According to DFT-r2SCAN, zinc blende ZnO co-doped with 8.33% Na and 8.33% In on the cation sites (zero pressure, one Zn40Na4In4O48 SQS) (remark: not checked against measurements) has a unit-cell parameter a of 4.622 Å.
According to DFT (LDA), BaZrO3 (perovskite) with vacancy concentrations of 1/8 V_Zr and 2/8 V_O per formula unit (lowest-energy configuration found, zero stress, space group Pm, pseudocubic axes with a ≤ b ≤ c) (remark: not checked against measurements) has a cell parameter a of 4.110 Å, a length of lattice vector b of 4.114 Å, a c-axis length of 4.183 Å, a volume per formula unit of 70.72 Å3, an average cation–anion–cation bond angle between linked octahedra of 166.6 degrees and a maximum lattice angle deviation from 90° of 0.4 degrees.
According to DFT-PBEsol, Sr4Ti3O10 in the Ruddlesden-Popper structure with lanthanum on strontium sites and scandium on titanium sites (2 La and 2 Sc in 2 formula units) (minimum-energy arrangement found, unstressed, space group P1, Ruddlesden-Popper parent axes a ≤ b) (remark: not checked against measurements; the Ruddlesden-Popper cell can't hold tilts that may lower it) has a cell parameter a of 3.914 Å, a length of lattice vector b of 3.923 Å, a c-axis length of 28.441 Å, a volume per formula unit of 218.34 Å3, an average cation–anion–cation bond angle between linked octahedra of 163.2 degrees and a maximum lattice angle deviation from 90° of 0.3 degrees.
According to DFT-PBEsol, Zn/Si co-substituted Al0.67Sc0.33N in the layered hexagonal phase, kept flat, with cation-site fractions of 2.08% and 2.08%, respectively (zero pressure, one Al30Sc16SiZnN48 SQS) (remark: not checked against measurements) has a unit-cell parameter a of 3.434 Å and a unit-cell parameter c of 4.269 Å.